DFT results

the reaction WO2Cl2(g) + SiH4(g) → WO2(SiH3)Cl(g) + HCl(g) was studied in ωB97X-D3(BJ), where its length of the newly formed W–Si bond in the first product equals 2.56 Å, its Mayer bond order of the first product's new tungsten–silicon bond equals 0.95, its Hirshfeld stockholder charge on the first product's tungsten atom equals 0.68 e, its length of the newly formed H–Cl bond in the second product equals 1.28 Å and its Mayer's bond order for the new hydrogen-chlorine bond in the second-listed product equals 0.99.

the reaction WOF4(g) + SiH4(g) → WO(SiH3)F3(g) + HF(g) was studied in ωB97X-D3(BJ), where its length of the newly formed W–Si bond in the first product equals 2.57 Å, its Mayer bond order of the first product's new tungsten–silicon bond equals 0.94, its Hirshfeld stockholder charge on the first product's tungsten atom equals 0.81 e, its length of the newly formed H–F bond in the second product equals 0.93 Å and its Mayer's bond order for the new hydrogen-fluorine bond in the second-listed product equals 0.97.